First-principles data

When tetragonal VCo₈ [I4/mmm] is calculated with PBEsol+DMFT, the maximum PM-phase persistent d-shell moment is 0.477 μ_B, the max. instantaneous d moment is 1.859 μ_B and the QP mass enhancement is 1.802.

We ran PBEsol+DMFT on the (010) surface of monoclinic FeTa₂O₆ [C2/m] (5.6 Å film) and found that its maximum PM-phase persistent d-shell moment is 3.879 μ_B and its max. instantaneous d moment is 3.897 μ_B.

We ran PBEsol+DMFT on Al substituting for Co in MnCoPdNi [P42/mmc] (1 in 8) and found that its maximum PM-phase persistent d-shell moment is 3.758 μ_B and its max. instantaneous d moment is 3.875 μ_B.

When orthorhombic CrRu₂ [Pnma] is calculated with PBEsol+DMFT, the maximum PM-phase persistent d-shell moment is 0.253 μ_B, the max. instantaneous d moment is 2.023 μ_B and the QP mass enhancement is 1.279.

We ran PBEsol+DMFT on the (0001) surface of V3Ru2Fe2 [R-3m] (5.9 Å film) and found that its maximum PM-phase persistent d-shell moment is 1.721 μ_B, its max. instantaneous d moment is 2.358 μ_B and its QP mass enhancement is 2.980.

We ran PBEsol+DMFT on a neutral Ru vacancy in VRu4Ge3 [I4/mmm] (32-atom cell) and found that its maximum PM-phase persistent d-shell moment is 0.616 μ_B and its max. instantaneous d moment is 1.816 μ_B.

We ran PBEsol+DMFT on the (0001) surface of hexagonal VSn₂ [P6₂22] (9.7 Å film) and found that its maximum PM-phase persistent d-shell moment is 2.895 μ_B and its max. instantaneous d moment is 3.242 μ_B.

When cubic HfNbMn₂ [Fm-3m] is calculated with PBEsol+DMFT, the maximum PM-phase persistent d-shell moment is 0.292 μ_B, the max. instantaneous d moment is 1.882 μ_B and the QP mass enhancement is 1.370.

When tetragonal Zr₂FePd₉ [P4/mmm] is calculated with PBEsol+DMFT, the maximum PM-phase persistent d-shell moment is 3.002 μ_B and the max. instantaneous d moment is 3.090 μ_B.

We ran PBEsol+DMFT on the (0001) surface of trigonal Fe₂Ni₇ [P-31m] (6.0 Å film) and found that its maximum PM-phase persistent d-shell moment is 2.358 μ_B and its max. instantaneous d moment is 2.644 μ_B.

When the (001) surface of orthorhombic Nb₃WMo₈ [Immm] (9.5 Å film) is calculated with PBEsol+DMFT, the maximum PM-phase persistent d-shell moment is 0.289 μ_B, the max. instantaneous d moment is 1.875 μ_B and the QP mass enhancement is 1.139.

When the (11-20) surface of rhombohedral La₂FeSnO₆ [R-3] (8.7 Å film) is calculated with PBEsol+DMFT (remark: not the ground state), the maximum PM-phase persistent d-shell moment is 4.629 μ_B and the max. instantaneous d moment is 4.667 μ_B.